At the HSE06+D3(BJ)//r²SCAN+rVV10 level, an isolated Cu atom adsorbed on the basal plane of single-layer 1T-PtSe2 (adsorption only, no surface reaction) (remark: the same calculation in r2SCAN+rVV10 missed its lab check) shows a binding energy against the free atom (positive if bound) of 1.76 eV.

According to RPBE//rev-vdW-DF2, HI* → H* + I* on Si-terminated tetragonal WSi2(112) (remark: not checked against measurements) has a reaction energy (each species adsorbed separately) of -1.87 eV.

At the r²SCAN+rVV10 level, WOCl4 on O-precovered Ir(111) (quarter monolayer, fcc hollows, 2×2 periodicity) (adsorbed without dissociation, 0.98/nm²) (remark: partly dissociated, with a bond stretched by over 18%; at best metastable, as a reacted form is lower in r2SCAN+rVV10; a bond of the surface opens) shows a deformation energy of the surface of 2.04 eV, a deformation energy of the adsorbate of 3.26 eV, an interaction energy of the deformed adsorbate and surface of -8.00 eV, a nonlocal dispersion term of the adsorption energy of -0.68 eV, a zero-point energy change on adsorption of 0.02 eV and a highest harmonic wavenumber of the adsorbate of 1025 cm-1.

According to HSE06 on r²SCAN geometries, a Ga atom (bonded to 4 O at 1.82 to 1.86 Å) in amorphous InGaZnO4 of low density (5.24 g/cm³) (defect-free, quenched sample 7) (remark: such values missed their lab check; a learned potential made the glass) has a quadrupole coupling C_Q of ⁷¹Ga of -14.3 MHz.

According to rev-vdW-DF2//r²SCAN+rVV10, HfCl4 adsorbed on a full inhibitor layer of bis(dimethylamino)dimethylsilane (bound by SiMe2(NMe2)2 + H* → SiC4H12N* + C2H7N; 2.1 per nm²) on amorphous SiO2 with 4.1 OH per nm² (1.45 nm² cell) (remark: not checked against measurements; one patch of a glass that a learned potential made; the slab has a lower form) has a molecular adsorption energy (negative if bound) of -0.74 eV.

At the ωB97M-V//r²SCAN+rVV10 with a CCSD(T) cluster correction level, the etch step (*Si)2SiF2 + HF(g) + H2O(g) → (*Si)SiF3 + *SiH + H2O(g) (HF breaking the Si-Si back bond, with H2O as the proton's relay; once the site has reacted with 1 HF) on H-terminated Si(100)-(2×1), one H per dimer atom (1.18 nm² surface cell) (remark: r2SCAN+rVV10 missed its lab check on barriers) shows an activation barrier (from the adsorbed state) of 1.61 eV, a transition-state energy (relative to the separated reactants) of 0.86 eV and a reverse barrier (from the adsorbed products) of 2.26 eV.

At the ωB97M(2)//PBE0-D3(BJ) level, the gas-phase reaction ScCl2(OSiMe3) → ScCl2 + OSiMe3 (remark: not checked against measurements) shows a bond dissociation enthalpy at 298 K of 564.8 kJ/mol.

At the PBEsol on r²SCAN+rVV10 geometries level, a free-standing (101)-oriented anatase TiO2 film (I41/amd, 4 cation layers thick) (double-sided adsorption, 4 HF per side per (2×1) cell of 39 Å²) (remark: not checked against measurements) shows a surface energy (mean of both faces, relative to the crystal and free HF at 0 K) of -1.12 J/m2 and an energy change from the bare film (per HF taken up, negative if favorable) of -1.028 eV.

At the HSE06 hybrid DFT level, Mo in an interstitial position in cubic CdS (space group No. 216) (remark: a lower state may be missing; less sure for a partly filled d or f shell; this method missed its lab check) shows a transition level above valence band (+3/+2) of 1.06 eV, a transition level below conduction band (+3/+2) of 1.05 eV, a transition level above valence band (+2/+1) of 1.40 eV and a transition level below conduction band (+2/+1) of 0.70 eV.

According to harmonic transition-state theory on RPBE//rev-vdW-DF2, the reaction C2* → 2 C* on Mo(110) precovered with 10.7 O per nm² (surface cell area 1.12 nm²) (remark: the layer rearranges into a higher form than its reference, and a lower one may exist; the layer has a lower arrangement that the search missed) has a log10 of the forward rate constant in s⁻¹ (200 °C) of 4.7, a log10 of the forward rate constant in s⁻¹ (300 °C) of 6.2 and a log10 of the forward rate constant in s⁻¹ (400 °C) of 7.2.

According to ωB97X-D3(BJ), gaseous TiCl2(NH3)⁻ (doublet, anion of: amminedichlorotitanium) (remark: a ground state's spin is unsure) has a highest Hirshfeld spin population on one Cl atom of 0.02 and a Hirshfeld spin population on the ammine ligand of -0.45.

At the r²SCAN-D4//ωB97X-D3(BJ) level, the homogeneous gas reaction in which NbCl5 and SiH2I2 swap ligands to yield NbCl4I and SiH2ClI (remark: not checked against measurements) shows a reaction enthalpy at 298 K of -4.4 kJ/mol.

At the rev-vdW-DF2 level, the (201) facet of IrSi (space group No. 62) (outer planes as cut: IrSi/IrSi/Ir/Si at depths of 0.0/1.0/1.2/1.6 Å, axes: 5.6 × 3.3 × 6.3 Å) (remark: not checked against measurements) shows a surface energy of 2.49 J/m2.

At the r2SCAN meta-GGA level, N_O in amorphous In-Ga-Zn-O (In:Ga:Zn = 1:1:2) (charge +1, as N bonded to an O, with O bonded to In at 2.17 Å, and N bonded to Ga at 1.94 Å, Ga at 1.95 Å, Zn at 1.97 Å) (remark: a learned potential made the glass; the holes would rather be in the valence band) shows a O-N bond length of 1.501 Å, a highest harmonic wavenumber of the defect's atoms, with the host held of 813 cm-1, a Bader charge of that O of -0.84 e and a Bader charge of that N of -0.96 e.

At the HSE06 hybrid DFT level, wurtzite Al0.67Sc0.33N with 18.8% Zn on the cation sublattice compensated by V_N on 6.25% of N sites (σ = 0, single SQS configuration, Al23Sc16Zn9N45) shows a longitudinal sound speed along c at open circuit of 7.43 km/s.

At the r²SCAN+rVV10 level, perovskite GdScO3 ((001) film at +3% biaxial strain, space group Cc) (remark: not checked against measurements) shows a strain energy relative to the stress-free cell of 233.3 meV per formula unit and a mean in-plane stress (positive if tensile) of 4.7 GPa.

According to binary-encounter-Bethe (BEB) theory on Hartree-Fock orbitals with an ωB97M-V threshold, gaseous IrCp(NMe3) (name: (cyclopentadienyl)(trimethylamine)iridium) (remark: not checked against measurements; Hartree-Fock's electronic state may differ from DFT's) has an electron-impact ionization rate coefficient (Maxwellian electrons, kT = 2 eV) of 3.4e-15 m³/s, an electron-impact ionization rate coefficient (Maxwellian electrons, kT = 3 eV) of 1.4e-14 m³/s, an electron-impact ionization rate coefficient (Maxwellian electrons, kT = 5 eV) of 6e-14 m³/s and an electron-impact ionization rate coefficient (Maxwellian electrons, kT = 10 eV) of 2.4e-13 m³/s.

According to ωB97M-V without VV10//ωB97X-D3(BJ), gaseous GaMe2(NiPr2) (name: (diisopropylamido)dimethylgallium) (remark: not checked against measurements) has a mean static electronic polarizability of 20.4 Å³.

At the r²SCAN+rVV10 level, wurtzite Al0.67Sc0.33N with 8.33% Ga on the cation sublattice ((0001) film, +2% biaxial strain, one Al28Sc16Ga4N48 SQS) (remark: not checked against measurements) shows a lattice constant a of 3.331 Å and a lattice constant c of 4.884 Å.

According to harmonic transition-state theory on optB88-vdW//rev-vdW-DF2, the step ScBr* + H* → Sc* + HBr* on the Al/Sc-terminated Al3Sc(111) surface (remark: the same calculation in rev-vdW-DF2 missed its lab check on barriers; no saddle, and the path may rise further) has a log10 of the forward rate constant in s⁻¹ (200 °C, per site at unit coverages) of -18.6, a log10 of the forward rate constant in s⁻¹ (300 °C, per site at unit coverages) of -12.8, a log10 of the forward rate constant in s⁻¹ (400 °C, per site at unit coverages) of -8.8 and a log10 of the backward rate constant in s⁻¹ (300 °C, per site at unit coverages) of 11.4.

At the r2SCAN meta-GGA level, Cr in an interstitial position in zinc-blende AlAs shows a distance from the Cr atom to its nearest neighbour, As (charge +2) of 2.48 Å and a distance from the Cr atom to its nearest neighbour, As (charge +1) of 2.53 Å.

At the scalar-relativistic MP2 level, an isolated pair of neutral Mg and Ga atoms (lowest electronic state found, relative to the separate atoms) (remark: not checked against measurements) shows an interaction energy (1.8 Å apart) of 3.721 eV, an interaction energy (2 Å apart) of 1.739 eV, an interaction energy (2.2 Å apart) of 0.583 eV, an interaction energy (2.4 Å apart) of 0.019 eV and an interaction energy (2.6 Å apart) of -0.210 eV.

At the RPBE//rev-vdW-DF2 level, the reaction C2H6* → 2 CH3* on Co/Si-terminated CoSi(100) shows an energy of the transition state relative to the gas-phase reactant of 2.56 eV.

At the rev-vdW-DF2 level, SiHI2 bound to the Si-terminated (210) face of TiSi (unit cell with b < c < a) (remark: a bond is so stretched that an adsorbate may be little more than its pieces; some starts fell apart, so it may be short-lived) shows a net Bader charge on the adsorbate of -0.76 e, a work function change on adsorption (one adsorbate per 0.97 nm²) of 0.28 eV and a highest harmonic wavenumber of the adsorbate of 1584 cm-1.